Within r²SCAN+rVV10, a sheet of ZrS2 (two layers, turned 180°, S over Zr) is found to have a valence band maximum below the vacuum level of 6.72 eV. CsLaHfZrO6 (Amm2) (2 + 2 superlattice) was studied in r²SCAN, where its E_form equals -3.45 eV/atom. Within rev-vdW-DF2, a sheet of InSe (two layers, turned 180°, Se over Se) is found to have a CBM depth below vacuum of 4.91 eV. Sn2CuCoAg4 (#6) (1/1 superlattice) was studied in LDA, where its DOS near EF (about ±0.4 eV) equals 0.525 states/eV per atom and its highest spin magnetic moment among all atomic sites equals 0.001 μ_B.